{"compound": "Zn2Hg2Se3Te", "space_group": "No. 8", "system": "-2.4% biaxial strain in the (001) plane", "method": "Stillinger-Weber (force field)", "volume [Å³ per atom]": 26.1}
{"compound": "Al2RbKS4", "space_group": "No. 6", "method": "SG4", "volume [Å³ per atom]": 30.5}
{"compound": "SnMgAu2Sr", "space_group": "No. 119", "method": "HSE06 hybrid DFT", "bulk modulus [GPa]": 63}
{"compound": "AgLuFr2Br6", "space_group": "No. 225", "system": "+1.5% uniaxial strain along [110]", "method": "r2SCAN meta-GGA", "lowest optical phonon at the zone centre (negative if imaginary) [cm⁻¹]": 21.89, "mean electronic relative permittivity": 3.422, "long-wavelength refractive index (mean over directions)": 1.850}
{"compound": "InHgBr", "space_group": "No. 216", "method": "vdW-DF2", "lowest optical phonon at the zone centre (negative if imaginary) [cm⁻¹]": 46.49}
{"compound": "Tl3Ca3Se2SCl3", "space_group": "No. 8", "method": "rev-vdW-DF2", "remark": "doubtful: it includes the strain energy of another functional's geometry", "energy of formation [eV per atom]": -1.66}
{"compound": "trigonal barium silicide", "system": "at 1 GPa", "method": "PET-OMAD-S (machine-learned potential)", "shear modulus (Hill average) [GPa]": 35.11, "Young's modulus (Hill average) [GPa]": 87.19, "elastic constant C11 [GPa]": 112.1, "elastic constant C12 [GPa]": 38.48, "elastic constant C13 [GPa]": 37.47, "elastic constant C33 [GPa]": 68.95}
{"compound": "Mo2CaO4", "space_group": "No. 141", "system": "+2.4% uniaxial strain along [100]", "method": "HSE06 hybrid DFT", "lattice constant c [Å]": 7.276, "density [g/cm³]": 5.728, "mean distance to the nearest neighbour [Å]": 2.137, "shortest distance from Mo to its first shell of neighbours [Å]": 2.116, "longest distance from Mo to its first shell of neighbours [Å]": 2.158, "mean transverse strain [%]": -0.726}